Task: estimate the DFT (r2SCAN) result for a (010)-oriented slab of intermetallic HfZr₃Nb (thickness ≈ 14 Å, indices referred to the ordered cell, Ta substituted for the outermost Zr).
Answer: density of states within about 0.2 eV of the Fermi energy 1.204 states/eV per atom

Task: estimate the DFT (r2SCAN) result for the (101̄0) face of intermetallic Y₃CuAl₅ [No. 189] (18.1-Å-thick slab).
Answer: density of states within about 0.2 eV of the Fermi energy 0.391 states/eV per atom

Task: estimate the r2SCAN+SOC result for the (0 1 0) face of intermetallic Ca₂PtAu [No. 38] (7.8-Å-thick slab).
Answer: density of states within about 0.2 eV of the Fermi energy 0.382 states/eV per atom

Q: What does DFT (r2SCAN) give for the (0 0 1) face of indium tin selenide InSnSe₃ [No. 2] (21.6-Å-thick slab)?
A: The density of states within about 0.2 eV of the Fermi energy is 0.215 states/eV per atom.

Task: estimate the r2SCAN+D3(BJ) result for ZrGe [Pnma].
Answer: density of states within about 0.2 eV of the Fermi energy 0.223 states/eV per atom

Task: estimate the WC result for the (110) surface of Cu2AlTeSe2 [Cmc21] (11.9 Å film).
Answer: density of states within about 0.2 eV of the Fermi energy 0.624 states/eV per atom

Task: estimate the rev-vdW-DF2 result for the (1 0 0) face of lanthanum scandium phosphide LaScP [No. 139] (8.3-Å-thick slab).
Answer: density of states within about 0.2 eV of the Fermi energy 1.239 states/eV per atom

Q: What does DFT (r2SCAN) give for LaNiBN [No. 129]?
A: The density of states within about 0.2 eV of the Fermi energy is 0.411 states/eV per atom.

Task: estimate the DFT (r2SCAN) result for the (0 0 1) face of intermetallic MgCo₄Sn₆ [No. 121] (9.3-Å-thick slab).
Answer: density of states within about 0.2 eV of the Fermi energy 0.456 states/eV per atom

Task: estimate the hybrid DFT (HSE06) result for the (112̄0) face of ordered YTe₀.₅S₀.₅ [No. 160] (5.9-Å-thick slab).
Answer: density of states within about 0.2 eV of the Fermi energy 0.471 states/eV per atom

Task: estimate the rev-vdW-DF2 result for a (112̄0)-oriented slab of intermetallic CaCu₂Al (roughly 10 angstroms thick).
Answer: density of states within about 0.2 eV of the Fermi energy 0.569 states/eV per atom

Task: estimate the vdW-DF2 result for a (001)-oriented slab of intermetallic LaZn₂In (thickness ≈ 8 Å, indices referred to the ordered cell, Cd substituted for the outermost In).
Answer: density of states within about 0.2 eV of the Fermi energy 0.864 states/eV per atom

Task: estimate the DFT (r2SCAN) result for the (0 1 0) face of intermetallic CaAuInGa [No. 36] (15.8-Å-thick slab).
Answer: density of states within about 0.2 eV of the Fermi energy 0.337 states/eV per atom

Task: estimate the DFT (r2SCAN) result for the (001) surface of BaPdIn [C2/m] (22.8 Å film).
Answer: density of states within about 0.2 eV of the Fermi energy 0.620 states/eV per atom

Task: estimate the r2SCAN+rVV10 result for the (0 0 1) face of intermetallic NiAu₂Sn₄ [No. 12] (5.8-Å-thick slab) (remark: doubtful).
Answer: density of states within about 0.2 eV of the Fermi energy 0.492 states/eV per atom

Q: What does HSE12 give for the (110) surface of MgSc4Ag [P4/mmm] (9.2 Å film)?
A: The density of states within about 0.2 eV of the Fermi energy is 0.725 states/eV per atom.

Q: What does r2SCAN+SOC give for the (110) surface of Nb4VC5 [C2/m] (11.8 Å film)?
A: The density of states within about 0.2 eV of the Fermi energy is 0.335 states/eV per atom.

Task: estimate the DFT (LDA) result for a (101)-oriented slab of scandium silver arsenide ScAgAs₂ (thickness ≈ 11 Å, indices referred to the ordered cell, Li substituted for the outermost Ag).
Answer: density of states within about 0.2 eV of the Fermi energy 0.424 states/eV per atom

Task: estimate the DFT (r2SCAN) result for a (001) film of Ta2W (about 10 Å thick).
Answer: density of states within about 0.2 eV of the Fermi energy 0.651 states/eV per atom

Q: What does DFT (r2SCAN) give for the (112̄0) face of sodium zirconium sulfide NaZrS₂ [No. 166] (3.6-Å-thick slab)?
A: The density of states within about 0.2 eV of the Fermi energy is 0.897 states/eV per atom.

Task: estimate the hybrid DFT (HSE06) result for the (1 1 0) face of intermetallic AuCu₂ [No. 139] (8.6-Å-thick slab).
Answer: density of states within about 0.2 eV of the Fermi energy 0.235 states/eV per atom

Task: estimate the vdW-DF3-opt2 result for the (0 0 1) face of intermetallic V₁₁Mo [No. 71] (12.6-Å-thick slab).
Answer: density of states within about 0.2 eV of the Fermi energy 1.583 states/eV per atom

Q: What does DFT-PBEsol give for the (100) surface of WTiSi2 [Pmn21] (6.0 Å film)?
A: The density of states within about 0.2 eV of the Fermi energy is 0.686 states/eV per atom.

Q: What does BEEF-vdW give for RuNi4 [Immm]?
A: The density of states within about 0.2 eV of the Fermi energy is 1.559 states/eV per atom.

Q: What does TM give for the (101̄0) face of hafnium zirconium carbide HfZr₂C₃ [No. 164] (5.7-Å-thick slab)?
A: The density of states within about 0.2 eV of the Fermi energy is 0.608 states/eV per atom.

Q: What does r2SCAN+SOC give for Pd₆SiSb₂ [No. 189]?
A: The density of states within about 0.2 eV of the Fermi energy is 0.397 states/eV per atom.

Task: estimate the hybrid DFT (HSE06) result for the (1 0 1) face of ordered W₀.₅Mo₀.₅Pd₂ [No. 123] (10.6-Å-thick slab).
Answer: density of states within about 0.2 eV of the Fermi energy 0.555 states/eV per atom

Q: What does DFT-PBEsol give for Hf6GaBi2 [P-62m]?
A: The density of states within about 0.2 eV of the Fermi energy is 0.354 states/eV per atom, the Hill-averaged shear modulus GH is 53.87 GPa, the Young's modulus E in the Hill approximation is 140.2 GPa, the elastic tensor component C11 is 196.2 GPa, the elastic tensor component C12 is 92.68 GPa and the elastic tensor component C13 is 85.44 GPa.

Q: What does MS0 give for the (100) surface of Gd2Au2Sn [P4/mbm] (3.9 Å film) (remark: doubtful)?
A: The density of states within about 0.2 eV of the Fermi energy is 0.647 states/eV per atom.

Q: What does DFT (r2SCAN) give for the (112̄0) face of zirconium indium carbide Zr₆InC [No. 148] (4.3-Å-thick slab)?
A: The density of states within about 0.2 eV of the Fermi energy is 0.924 states/eV per atom.

Q: What does mBEEF give for the (1 1 0) face of Hf₂CN [No. 129] (4.6-Å-thick slab) (remark: doubtful)?
A: The density of states within about 0.2 eV of the Fermi energy is 0.336 states/eV per atom.

Task: estimate the HSE03 result for intermetallic Ru₄FeGa₅ [No. 123].
Answer: density of states within about 0.2 eV of the Fermi energy 0.425 states/eV per atom, spin polarization ratio near the Fermi energy -20.29 % and highest spin magnetic moment among all atomic sites 2.593 μ_B